alpha-quartz SiO2 (P3221), Cr on Si's site, charge 0, spin 1, about C2 symmetry | PBEsol on HSE06 geometries | net spin on all the Cr atoms 1.72 electrons | net spin on all the O atoms 0.25 electrons | net spin on all the Si atoms 0.03 electrons